{"formula": "Co5Ti3", "sg": "No. 65", "xc": "r2SCAN", "magnetisation μ_0M [T]": 0.59, "spin polarization P at the Fermi energy [%]": 54}
{"formula": "AlNi12Si3", "sg": "No. 123", "xc": "r2SCAN", "magnetisation μ_0M [T]": 0.11, "spin polarization P at the Fermi energy [%]": -73}
{"formula": "CdMg2O6Pu", "sg": "No. 146", "xc": "r2SCAN", "magnetisation μ_0M [T]": 0.19}
{"formula": "Ni2Pt", "sg": "Immm", "xc": "r2SCAN", "magnetisation μ_0M [T]": 0.64, "spin polarization P at the Fermi energy [%]": -74}
{"formula": "FeSe2V", "sg": "No. 115", "xc": "r2SCAN+rVV10", "magnetisation μ_0M [T]": 0.14, "spin polarization P at the Fermi energy [%]": -100}
{"formula": "Cs2LiCdF6", "sg": "Fm-3m", "xc": "r2SCAN", "magnetisation μ_0M [T]": 0.071, "spin polarization P at the Fermi energy [%]": -100}
{"formula": "Li3Pa3Se8V", "sg": "No. 166", "xc": "r2SCAN", "magnetisation μ_0M [T]": 0.22, "spin polarization P at the Fermi energy [%]": 100}
{"formula": "CaEu2IrO6", "sg": "P21/c", "xc": "r2SCAN", "magnetisation μ_0M [T]": 0.97, "spin polarization P at the Fermi energy [%]": 100}
{"formula": "NpPu3S4", "sg": "No. 221", "xc": "r2SCAN", "magnetisation μ_0M [T]": 1.35, "spin polarization P at the Fermi energy [%]": 59}
{"formula": "Rb2LiYbF6", "sg": "Fm-3m", "xc": "r2SCAN", "magnetisation μ_0M [T]": 0.077}
{"formula": "RbK2YbV2O8", "sg": "P-3m1", "xc": "r2SCAN", "magnetisation μ_0M [T]": 0.051}
{"formula": "Co2F3O", "sg": "No. 63", "xc": "r2SCAN+U", "magnetisation μ_0M [T]": 0.18}